Computed values

Sc3SiC (Pm-3m, #221) was studied in G0W0 from r²SCAN, where its lifetime of electrons at 2 eV by G0W0 equals 3.7 fs, its inelastic mean free path of electrons at 2 eV by G0W0 equals 1.0 nm, its inelastic mean free path of electrons at 5 eV by G0W0 equals 0.3 nm, its lifetime of holes at 2 eV by G0W0 equals 11.0 fs and its inelastic mean free path of holes at 2 eV by G0W0 equals 2.6 nm. Ag2In3 (P-3m1, #164) was studied in G0W0 from r²SCAN, where its lifetime of electrons at 2 eV by G0W0 equals 13.4 fs, its inelastic mean free path of electrons at 2 eV by G0W0 equals 16.7 nm, its inelastic mean free path of electrons at 5 eV by G0W0 equals 3.5 nm, its lifetime of holes at 2 eV by G0W0 equals 10.2 fs and its inelastic mean free path of holes at 2 eV by G0W0 equals 10.9 nm.